{"formula": "InGaZnO4 (amorphous, low density, 5.24 g/cm³)", "case": "Ga atom (bonded to 5 O; 3.99 Å from the defect) at interstitial H (charge +1; as a hydroxyl; nearest metals Ga at 2.4 Å, In at 2.6 Å, Zn at 3.2 Å, Zn at 3.4 Å and Ga at 3.8 Å)", "xc": "HSE06 on r²SCAN geometries", "remark": "such values missed their lab check; a learned potential made the glass; the structure isn't a minimum in HSE06", "⁷¹Ga quadrupole coupling C_Q (eQV_zz/h) [MHz]": -28.1}
{"formula": "rock-salt magnesium monoxide", "case": "gadolinium replacing magnesium, 1×10²⁰ cm⁻³ of defects in the +1 charge state, neglecting phonon-carrier scattering", "xc": "r²SCAN + T-matrix and Boltzmann transport", "remark": "this method missed its lab check on dopants that give free carriers; the defect's scattering is probably a little low", "lattice thermal conductivity (LTC) at T = 200 K [W m-1 K-1]": 48.9, "lattice thermal conductivity (LTC) at T = 400 K [W m-1 K-1]": 28.2, "lattice thermal conductivity (LTC) at T = 600 K [W m-1 K-1]": 19.3}
{"formula": "RuO4 adsorbed on bare TiN(100)", "case": "coverage 0.86 per nm², intact", "xc": "r²SCAN+rVV10", "remark": "partly dissociated, with a bond stretched by over 18%", "Bader charge on the adsorbate (net, positive for electron loss) [e]": -2.63, "ΔΦ [eV]": 1.77}
{"formula": "amorphous SiO2 surface bearing 4.1 OH groups per nm²", "case": "p-toluidine adsorbed, 1.45 nm² of surface per supercell", "xc": "r²SCAN+rVV10", "remark": "not checked against measurements; one patch of a glass that a learned potential made; the slab has a lower form", "molecular adsorption energy (negative if bound) [eV]": -1.15}
{"formula": "gaseous Nb(O)Me", "case": "name: methyloxoniobium", "xc": "CCSD(T)//ωB97X-D3(BJ)", "remark": "not checked against measurements; a ground state's spin is unsure", "adiabatic electron affinity Eea [eV]": 1.03, "anion vertical detachment energy [eV]": 1.15}
{"formula": "the reaction cyclo[CH(SiI)CHCHCHCH]* → cyclo[CH(Si)CHCHCHCH]* + I* on Si-terminated tetragonal MoSi2(112)", "xc": "r²SCAN+rVV10//rev-vdW-DF2", "remark": "the same calculation in rev-vdW-DF2 missed its lab check; close to its periodic image, so may depend on the cell's size; the saddle is mainly another motion than the bond's breaking", "activation energy (Ea) relative to the adsorbed reactant state [eV]": 0.69}
{"formula": "gas-phase abstraction Ir(EtCp)(cod) + OH → Ir(cyclo[CH2CH2CHCHCH2CHCHCH])(EtCp) + H2O", "case": "cod: 1,5-cyclooctadiene", "xc": "ωB97X-D3(BJ)", "net atomic charge of Ir in the first product by Hirshfeld partitioning [e]": 0.19, "length of the new oxygen–hydrogen bond in the second reaction product [Å]": 0.96, "O-H Mayer BO (bond formed, product 2)": 1.00, "q(O) (Hirshfeld, second product) [e]": -0.33}
{"formula": "bare NiAl(110)", "case": "reaction [C6H6N]* + HfCl4 → Cl* + [C6H6N]HfCl3 at a full inhibitor layer of aniline (bound by aniline → C6H6N* + ½ H2; 4.3 per nm²), less one molecule per cell,, 0.92 nm² cell, gas at 10 Pa", "xc": "transition-state theory on optB88-vdW//r²SCAN+rVV10", "remark": "not checked against measurements; with estimated vibrations", "kB T² d ln k_des/dT for the gaseous product at 250 °C [eV]": 1.22, "log10 of the first-order rate constant for desorption of the gaseous product in s⁻¹ at 250 °C": 6.0}
{"formula": "SiO2 layer on Si(001) (model no. 3)", "case": "Si dangling bond (backed by three Si, a model of the Pb1 centre) near the interface, 1.0 Å into the Si from interface 1, total charge 0, reaction: Si-H → bare Si + H in a nearby bond", "xc": "r²SCAN + harmonic transition-state theory", "remark": "one path at one site in one model; only H's modes are counted; no tunnelling; the same calculation in HSE06 missed its lab check", "forward kinetic isotope effect, kH/kD, at 125 °C": 2.0, "forward kinetic isotope effect, kH/kD, at 400 °C": 1.7, "reverse H/D kinetic isotope effect at 125 °C": 1.7, "reverse H/D kinetic isotope effect at 400 °C": 1.6}
{"formula": "a rearranged form of fluorinated β-Ga2O3(010), with terminal F and bridging F, after adsorbing 2.9 HF per nm²", "case": "1.37 nm² cell", "xc": "r²SCAN+rVV10", "remark": "a rebuilt layer, which a real surface needn't reach", "mean Bader charge of lifted surface O bonded to 2 H from the added atoms, before modification [e]": -1.31, "Bader charge after modification (mean), lifted surface O bonded to 2 added H [e]": -1.21, "average length on the unmodified surface of the back bonds to Ga that stay intact, for surface O later lifted and bonded to 2 added H [Å]": 1.862, "⟨d(O–Ga)⟩ after modification (unbroken back bonds, lifted surface O bound to 2 added H) [Å]": 1.926}
{"formula": "SiClI3/NiSi2(111) (Si-terminated)", "xc": "r²SCAN+rVV10//rev-vdW-DF2", "remark": "the same calculation in rev-vdW-DF2 missed its lab check on binding energies", "harmonic Gibbs free energy of adsorption at 10 Pa and 200 °C [eV]": 0.66, "harmonic Gibbs free energy of adsorption at 10 Pa and 300 °C [eV]": 0.93, "harmonic Gibbs free energy of adsorption at 10 Pa and 400 °C [eV]": 1.19}
{"formula": "Cu3Au-type Ir3Sc", "case": "no grain boundaries, completely diffuse surface scattering, orientation average", "xc": "RPBE + a Boltzmann size-effect model", "remark": "not checked against measurements; its bulk resistivity comes from a calculation that missed its lab check", "electrical resistivity at T = 295 K for a square cross-section interconnect line with 5 nm width [micro-ohm cm]": 36.3, "electrical resistivity at T = 295 K for a square cross-section interconnect line with 10 nm width [micro-ohm cm]": 29.5, "electrical resistivity at T = 295 K for a square cross-section interconnect line with 20 nm width [micro-ohm cm]": 26.1, "electrical resistivity at T = 295 K for a square cross-section interconnect line with 50 nm width [micro-ohm cm]": 24.2}
{"formula": "amorphous In2O3", "case": "O atom (bonded to 4 In; 3.01 Å from the defect) at an O vacancy holding two H (charge +2; as one H on metal and a hydroxyl; the missing O was bonded to 4 In; nearest metals In at 2.1 Å, In at 2.5 Å, In at 2.8 Å, In at 2.9 Å and In at 3.5 Å)", "xc": "LAK on r²SCAN geometries", "remark": "such values missed their lab check; a learned potential made the glass", "NQCC C_Q for ¹⁷O [MHz]": 0.95}
{"formula": "SiO on Ir(111)", "xc": "RPBE//rev-vdW-DF2", "remark": "the same calculation in rev-vdW-DF2 missed its lab check on binding energies", "harmonic Gibbs free energy of adsorption at 10 Pa and 200 °C [eV]": -1.36, "harmonic Gibbs free energy of adsorption at 10 Pa and 300 °C [eV]": -1.13, "harmonic Gibbs free energy of adsorption at 10 Pa and 400 °C [eV]": -0.89}
{"formula": "indium zinc oxide (amorphous, 1 In per 1 Zn)", "case": "O atom (bonded to 2 In and 2 Zn at 1.97 to 2.23 Å), sample 4, generated by quenching, no defect introduced", "xc": "HSE06 on r²SCAN geometries", "remark": "such values missed their lab check; a learned potential made the glass", "NQCC C_Q for ¹⁷O [MHz]": -2.25}
{"formula": "chlorine transfer from adsorbed SiCl3CH3 to the Si-terminated HfSi(210) surface (b < c < a setting) to form adsorbed SiCl2CH3", "xc": "RPBE//rev-vdW-DF2", "remark": "the reactant is unbound in this method, so this means little", "activation energy (Ea) relative to the adsorbed reactant state [eV]": 0.45}
{"formula": "one N atom replacing one O atom in amorphous Ga-Zn oxide (Ga:Zn atomic ratio 5:1)", "case": "on a threefold O site with Ga neighbors at 1.84, 1.92 and 1.96 Å in the pristine host, Fermi energy at the conduction band edge, with respect to ½N2 and ½O2", "xc": "DFT (r2SCAN)", "remark": "a learned potential made the glass; not checked against measurements, and a related check on crystals missed; a single hole may be bound too weakly; one site in one model", "ΔEf (charge 0) [eV]": 4.64}
{"formula": "aqueous half-reaction [Ce(C3H3O4)(OH)(H2O)6]²⁺ + H2O + e⁻ ⇌ [Ce(C3H2O4)(H2O)8]⁺", "case": "ligand, in any protonation state: malonate", "xc": "ωB97M-V/C-PCM//B3LYP-D4 with no outer waters and a literature proton hydration energy", "remark": "the same calculation in ωB97M-V/SMD missed its lab check", "standard-state reduction potential referenced to SHE [V]": 2.08}
{"formula": "TiO2:Al (rutile, 2 Al_Ti + 1 V_O in 8 f.u.)", "case": "one quasirandom supercell at zero stress, space group Cm, ideal rutile setting a ≤ b, single-domain response at constant strain and 0 K", "xc": "DFT-PBEsol", "remark": "the same calculation in r2SCAN+rVV10 missed its lab check; undoped rutile TiO2 comes out much too soft", "smallest principal component of the static permittivity tensor": 31.9, "median eigenvalue of the static permittivity tensor εs": 42.8, "max. principal static k-value": 58.7}
{"formula": "the aqueous cleavage of the Si-O bond of Si(OSiH3)2(OH)-OSiH3 (a cluster model of SiO2) by water (helped by H2SO4)", "case": "3 further explicit waters, etchant at 1 mol/L, its parts already together, associative path", "xc": "B3LYP-D4/C-PCM", "remark": "this method missed its lab check", "Gibbs energy change at 25 °C on going from the structure at the foot of the ωB97M-V barrier to the one at its top [kJ mol⁻¹]": 75.2}
{"formula": "scandium trialuminide", "sg": "Pm-3m", "case": "Cr on Sc's site at the antiphase boundary on (111), R = 1/2[1-10]", "xc": "RPBE on r²SCAN geometries", "remark": "not checked against measurements; the reference site may not be converged", "ΔE_seg (site adjacent to the fault plane, nearest position, negative = segregation favored) [eV]": -0.436}
{"formula": "dissociation step cyclo[CH2CHCHCHCHCH]_ads → C6H6_ads + H_ads on the Rh(211) slab", "xc": "rev-vdW-DF2", "r(C···H) of the scissile bond in the transition structure [Å]": 1.44, "rigid-slab imaginary frequency at the first-order saddle point, given as a positive number [cm⁻¹]": 683, "net Bader charge on the adsorbate in the activated complex [e]": -0.08, "ZPVE correction to the forward barrier height [eV]": -0.12}
{"formula": "Ge–Si bond-breaking reaction with two HF in aqueous etching of SiGe, modeled by the GeH2(SiH3)-SiH3 cluster", "case": "adduct-free direct pathway, 1 M etchant as a preformed complex, 3 added explicit waters", "xc": "LC-ωPBE-D3(BJ)/SMD//B3LYP-D4", "remark": "this method missed its lab check; the change with temperature is unreliable; ωB97M-V's barriers for Ge and SiGe are far above those from measured etch rates", "per-bond log10 TST rate (rate in s⁻¹) for 1 M preassociated etchant at T = 80 °C": -16.3}
{"formula": "amorphous Al2O3 bearing 7.2 OH groups per square nanometer", "case": "Xe atom (no bond to the surface) of reacted XeF2 (split into Xe (with no bond to the surface) and 2 × F (on Al)), adsorption density 0.90 nm⁻²", "xc": "r²SCAN ΔSCF on r²SCAN+rVV10 geometries", "remark": "not checked against measurements; one small patch, and a learned potential made the glass; the surface is metastable, as it has a lower form; other products may be lower", "xenon 3d5/2 core-electron binding energy shift (ΔCEBE) from Xe bonded to 2 F in gaseous XeF2 [eV]": -3.90, "initial-state contribution to the xenon 3d5/2 chemical shift from xenon with 2 bonded fluorine neighbours in XeF2 vapour [eV]": -3.10, "Xe 3d5/2 BE shift due to final-state effects, referenced to Xe with 2 bonded F neighbors in XeF2 vapor [eV]": -0.80}